Calculated properties

intermetallic LaScPd2Ga2 (P-3m1, No. 164), (10-10) face, 11.5 Å thick layer by DFT-HSE06 (remark: doubtful) => average DOS within approximately ±0.2 eV of the Fermi level 0.568 states/eV per atom
NbWPd2Si2 (niobium tungsten palladium silicide) (P21/m, No. 11), (010) face, 5.5 Å thick layer by DFT-HSE06 => average DOS within approximately ±0.2 eV of the Fermi level 0.445 states/eV per atom
TiVO4 (titanium vanadium oxide) (Pmma, No. 51), (100) face, 7.6 Å thick layer by DFT (LDA) => average DOS within approximately ±0.2 eV of the Fermi level 0.320 states/eV per atom, spin polarisation in the vicinity of the Fermi level 73.42 %, highest spin moment of any atom 1.258 μB
intermetallic CaLaYAg (P4mm, No. 99), (110) face, 7.7 Å thick layer by optB88-vdW => average DOS within approximately ±0.2 eV of the Fermi level 1.213 states/eV per atom